r2SCAN-D4/SMD//B3LYP-D4 gives the splitting of the silicon model compound SiH(SiH₃)₂-SiH₃ at the Si-Si bond by the HF₂⁻ anion in water (explicit solvation by 2 further H2O, 1 mol dm⁻³ etchant, by an associative mechanism) (remark: this method missed its lab check) a ΔG_RC relative to isolated reactants (T = 25 °C) of 29.3 kJ mol⁻¹, a Gibbs free energy of the first transition state (Si-F bond formation) relative to the separated reactants at 25 °C of 75.2 kJ mol⁻¹, a G(first intermediate, adduct) − G(separated reactants) at 25 °C of 69.5 kJ mol⁻¹, a Gibbs energy change from the separated reactants to transition state 2 (Si–Si bond scission) at 25 °C of 108.8 kJ mol⁻¹, a Gibbs free energy change at 25 °C from the separated reactants to the second intermediate, with the bond broken and a new group bonded to the central atom of 109.2 kJ mol⁻¹ and a Gibbs free energy change at 25 °C from the isolated reactants to the third transition state (transfer of hydrogen) of 109.8 kJ mol⁻¹.
DFT-PBEsol gives the band of the bend of OH bonded to Si (mixed with the Si-O stretch of OH bonded to Si; motion of the slab's own bonds; the 3rd highest in wavenumber of 3 such; one mode per cell) at the reacting site after the step O-H* + HfCp(NMe2)3 → O-Hf(C5H5)(NMe2)2* + HNMe2 on (101) surface of α-cristobalite SiO₂ with 4.9 Q³ silanols/nm² (lateral cell size 1.6 nm²) (remark: not checked against measurements; the product may have lower forms; rough, from few k-points) an infrared band strength per cell, summed over the two in-plane axes of 70 km/mol.